Q: What does transition-state theory on HSE06-D3(BJ)//r2SCAN+rVV10 give for the reaction BuCCH → C6H9* + H* (by C-H scission; BuCCH = 1-hexyne) on amorphous HfO2 with 6.7 OH per nm² (1.19 nm² cell, gas at 10 Pa) (remark: r2SCAN+rVV10 missed its lab check on sticking probabilities; one patch of a glass that a learned potential made; with estimated vibrations)?
A: The log10 of the first-order rate constant for reaction of the adsorbed species, in s⁻¹, at 250 °C is 0.0.

Task: estimate the r2SCAN+rVV10 result for the etch step HF(g) → F (on 1 Ga) + H (on 1 O) (HF splitting its H-F bond, starting over Ga and O) on bare β-Ga2O3(010) (1.37 nm² cell) (remark: not checked against measurements; no saddle was found; the surface is metastable, as it has a lower form).
Answer: energy barrier measured from the path's initial state 0.00 eV